Computed values

Calculations on InN (biaxially strained by +1.2% in the (0001) plane) with PBE yield a perpendicular strain ε⊥ along the (0001) normal of -0.882 %.
With PBEsol, we obtain for Co2NiCu2 (R3m) (-0.5% biaxial strain in the (0001) plane) a volume of 10.6 Å^3/atom.